Calculated properties

| Compound | Space group | Case | Theory | Remark | Result |
|---|---|---|---|---|---|
| tetragonal Mo3B2 | P4/mbm, No. 127 | after r2SCAN structural relaxation | PBEsol + Boltzmann transport with a constant mean free path | not checked against measurements | transverse ordinary magnetoresistance Δρ/ρ_0 (three-axis mean, B × mean free path = 100 T·nm) 1.8 %; transverse ordinary magnetoresistance Δρ/ρ_0 (three-axis mean, B × mean free path = 1000 T·nm) 33 %; longitudinal orbital MR (three-axis average, field × mean free path = 100 T nm) 0.73 %; longitudinal orbital MR (three-axis average, field × mean free path = 1000 T nm) 12 % |
| adsorbate-free W (110) facet | - | Ru atom (bonded to 4 O) of intact adsorbed RuO4, surface coverage 0.88 nm⁻² | r2SCAN on r2SCAN+rVV10 geometries | partly dissociated, with a bond stretched by over 18%; at best metastable, as a reacted form is lower | Bader charge on Ru in the ground state 1.36 e; Bader charge on core-ionised Ru, counting the hole's positive charge 1.00 e; Bader electrons gained by the adsorbate upon core-hole creation (overestimates the charge transfer) 1.11 |
| 4H-carborundum | P6_3mc, No. 186 | point defect Y_Si, 4H polytype, charge -1, on the Si site with 4 C at 1.88 to 1.89 Å, atom: Si with 4 C at 1.81 to 1.93 Å, 3.1 Å from the defect | PBEsol ΔSCF on r2SCAN geometries | such values missed their lab check; the frozen core may make Si's shifts 10 to 20% too large | Si 2p core-level shift relative to the same site in the perfect crystal -0.52 eV; Si 2p core-level binding energy shift relative to the average over Si sites in the perfect crystal -0.50 eV |
| dissociation of adsorbed AlHBr into adsorbed AlBr and H on the Al/Sc-terminated Al3Sc(111) surface | - | - | rev-vdW-DF2 | this method missed its lab check | transition-state energy relative to the adsorbed reactant 0.40 eV |
| aqueous-phase scission of the silicon–germanium bond in Si(GeH3)2F-GeH3 (a molecular model for SiGe) by the F⁻ ion | - | microsolvated by 3 extra waters, 1 mol/L etchant, associative route | LC-ωPBE-D3(BJ)/SMD//B3LYP-D4 | this method missed its lab check; ωB97M-V's barriers for Ge and SiGe are far above those from measured etch rates | free energy of activation ΔG_act (25 °C, max. rise from reactants or any prior minimum) 74.0 kJ/mol; log10 k (Eyring, per bond, k in s⁻¹, 25 °C, 1 M etchant) -0.2 |
| Si(100)-(2×1), with one H on each dimer atom | - | etch step (*Ge)(*Si)(*SiH)SiH + HCl(g) → (*Si)(*SiH)SiHCl + *GeH (HCl breaking the Si-Ge back bond; Ge in place of one of the site's Si neighbours), 1.18 nm² cell | ωB97M-V//r2SCAN+rVV10 with a CCSD(T) cluster correction | not checked against measurements | pre-reaction adsorption energy, negative for a bound state -0.18 eV; energy of reaction, separated reactants to product -0.01 eV |
| Mg at the Cu/TaN coincidence phase boundary, (111) plane of Cu against the Ta-terminated (0001) plane of WC-type TaN | - | substituting at the Cu site of greatest compression, areal density one solute per 0.66 nm², 4:3 cell matching, rotation angle 30°, TaN in-plane strains of -0.6% and -0.6% | r²SCAN | not checked against measurements; an idealized interface, with no sites tried inside the TaN | segregation energy relative to a substitutional site in bulk Cu (negative = favorable segregation) -0.03 eV |
| amorphous In-Ga-Zn oxide (In:Ga:Zn = 10:1:1) | - | O atom (bonded to 3 In and 1 Zn at 2.01 to 2.36 Å), defect-free, quenched sample 1 | HSE06 on r2SCAN geometries | such values missed their lab check; a learned potential made the glass | oxygen-17 quadrupolar coupling C_Q -2.70 MHz |
| isolated neutral P–Cl diatomic system | - | lowest-energy electronic solution found, vs. two non-interacting atoms | scalar-relativistic LDA | not checked against measurements | two-body interaction energy at 0.45 Å separation 864.3 eV; two-body interaction energy at 0.5 Å separation 640.1 eV; two-body interaction energy at 0.6 Å separation 376.4 eV; two-body interaction energy at 0.7 Å separation 239.0 eV; two-body interaction energy at 0.8 Å separation 160.5 eV; two-body interaction energy at 0.9 Å separation 108.0 eV |
| nitrogen-on-oxygen substitutional defect in amorphous indium-gallium-zinc oxide (In:Ga:Zn molar ratio of 1:2:1) | - | ½N2 and ½O2 reservoirs, electron chemical potential at the CBM, O site with Ga/Zn/In bonds of 1.84/1.92/2.10 Å in the defect-free cell | r²SCAN | a learned potential made the glass; not checked against measurements, and a related check on crystals missed; a single hole may be bound too weakly; one site in one model | charged-state formation energy (q = 0) 4.38 eV |
| missing O atom with 2 H atoms added, near the boundary of amorphous Al2O3 on amorphous InGa3Zn2O8 | - | in the amorphous InGa3Zn2O8, 0.3 Å away from interface 1 | HSE | one site in one model; a metastable level; this method missed its lab check | ε(+1/0) − E_VBM, a-InGa3Zn2O8 1.40 eV |
| TiO2 in the rutile structure with Al on 2 of the Ti sites and Li on 2 of the interstitial sites in 8 formula units | - | most stable configuration found, fully relaxed cell, C2 symmetry, parent rutile axes a ≤ b, monodomain response at 0 K and fixed strain | DFT-LDA | the same calculation in r2SCAN+rVV10 missed its lab check; undoped rutile TiO2 comes out much too soft | smallest principal static dielectric constant ε_s,min 28.1; second-largest principal static dielectric constant 36.6; largest eigenvalue of the static dielectric tensor 61.1 |